Computed values

DFT (r2SCAN) run on Sc4GeAsSe2 (space group P2/m) finished: number of electrons in occupied 3d states per Sc atom = 1.8, occupied Sc 3d band center relative to the Fermi level = -3.01 eV, number of electrons in occupied 4s states per Ge atom = 1.4, occupied Ge 4s band center relative to the Fermi level = -8.74 eV, number of electrons in occupied 4p states per Ge atom = 3.4, occupied Ge 4p band center relative to the Fermi level = -2.17 eV
DFT (r2SCAN) run on Y2Rh4Pt2B (space group I4/mmm) finished: ratio of absorption cross-section to particle volume for a small sphere suspended in water at wavelengths of 400 to 700 nm = 12 μm²/μm³, ratio of absorption cross-section to particle volume for a small sphere suspended in water at wavelengths of 700 to 1350 nm = 6.5 μm²/μm³
DFT (r2SCAN) run on ScMg4Zn7 intermetallic (space group P3m1) finished: imaginary dielectric function ε_2 (interband only) at 0.5 eV = 126, imaginary dielectric function ε_2 (interband only) at 0.75 eV = 91, imaginary dielectric function ε_2 (interband only) at 1 eV = 64, imaginary dielectric function ε_2 (interband only) at 1.25 eV = 48, imaginary dielectric function ε_2 (interband only) at 1.5 eV = 43, imaginary dielectric function ε_2 (interband only) at 2 eV = 32
DFT (r2SCAN) run on YAg4Al8 intermetallic (space group I4/mmm) finished: imaginary dielectric function ε_2 (interband only) at 3 eV = 20, imaginary dielectric function ε_2 (interband only) at 5 eV = 4.1
r2SCAN+rVV10 run on ordered VSe1.5S0.5 (space group P-6m2) finished: nearest-neighbour V–S distance = 2.39 Å, nearest-neighbour V–Se distance = 2.48 Å
r2SCAN+U run on Ba2VO(PO4)2 (space group C2/c) finished: Θ_CW = 1.6 K
DFT (r2SCAN) run on La3YAl8 intermetallic (space group R3m) finished: volume per atom = 22 Å^3/atom
r2SCAN+rVV10 run on C24H22Br6N4O2Pt (space group P-1) finished: modulus of rigidity = 5.9 GPa, E = 15.7 GPa, negative ratio of transverse to axial strain = 0.33, theoretical density = 2.64 g/cc, bulk modulus = 14.5 GPa, Ranganathan–Ostoja-Starzewski anisotropy index = 4.9
r2SCAN+rVV10 run on TlNCl (space group Immm) finished: formation enthalpy = -0.8 eV per atom
r2SCAN+rVV10 run on PmSeCl (space group P2_1/m) finished: volume per atom = 28 Å^3/atom
r2SCAN+U run on RbFeOsO6 (space group P312) finished: conduction-band effective mass parallel to the ab plane = 1.3 mₑ, electron effective mass along c = 3.7 mₑ
r2SCAN+rVV10 run on Ca3BrCl5 (space group Cmmm) finished: hull distance = 16 meV per atom, E_coh per atom = 4.34 eV per atom, theoretical density = 2.42 g/cc